IrGdBN (No. 129) was studied in r2SCAN, where its mean atoms-in-molecules (AIM) basin volume for Gd equals 15.3 Å³, its mean atoms-in-molecules (AIM) basin volume for Ir equals 17.3 Å³, its mean atoms-in-molecules (AIM) basin volume for B equals 4.9 Å³ and its mean atoms-in-molecules (AIM) basin volume for N equals 15.1 Å³. Zn11NiBa (No. 12) was studied in r2SCAN, where its mean atoms-in-molecules (AIM) basin volume for Ba equals 24.0 Å³, its mean atoms-in-molecules (AIM) basin volume for Ni equals 14.4 Å³ and its mean atoms-in-molecules (AIM) basin volume for Zn equals 15.6 Å³. BaCaMo2O8 (I-4m2) was studied in r2SCAN, where its mean atoms-in-molecules (AIM) basin volume for Ba equals 22.5 Å³, its mean atoms-in-molecules (AIM) basin volume for Ca equals 13.2 Å³, its mean atoms-in-molecules (AIM) basin volume for Mo equals 11.2 Å³ and its mean atoms-in-molecules (AIM) basin volume for O equals 18.4 Å³. Zr2SeS3 (C2/m) was studied in r2SCAN+rVV10, where its mean atoms-in-molecules (AIM) basin volume for Zr equals 12.5 Å³, its mean atoms-in-molecules (AIM) basin volume for Se equals 31.8 Å³ and its mean atoms-in-molecules (AIM) basin volume for S equals 29.5 Å³.